Na2ZnPt2O6 in C2/m by r²SCAN shifted to the HSE06 gap → static refractive index n(0) 2.17, ion-clamped dielectric constant 4.70, refractive index at 589 nm 2.25, birefringence in the long-wavelength limit 0.295, Δn(589 nm) 0.337, V$_d$ 20
CaCuN (calcium copper nitride) in Cmcm, orthorhombic by r²SCAN shifted to the HSE06 gap → static refractive index n(0) 2.75, ion-clamped dielectric constant 7.57, refractive index at 589 nm 2.79, birefringence in the long-wavelength limit 1.230, Δn(589 nm) 1.028, E$_{onset}$ (direct absorption, α = 1/μm) 1.47 eV
Ba$_2$YTaS$_6$ (barium yttrium tantalum sulfide) in Fm-3m, cubic by r²SCAN+rVV10 shifted to the HSE06 gap → static refractive index n(0) 2.82, ion-clamped dielectric constant 7.96, refractive index at 589 nm 3.67, E$_{onset}$ (direct absorption, α = 1/μm) 1.71 eV, theoretical excess of the optical onset over the energy gap 0.44 eV, E$_{onset}$ (direct absorption, α = 10/μm) 2.00 eV
MgHgSi$_2$As$_4$ in I-4, tetragonal by r²SCAN shifted to the HSE06 gap → static refractive index n(0) 3.29, ion-clamped dielectric constant 10.8, refractive index at 589 nm 4.05, birefringence in the long-wavelength limit 0.061, Δn(589 nm) 0.068, E$_{onset}$ (direct absorption, α = 1/μm) 1.66 eV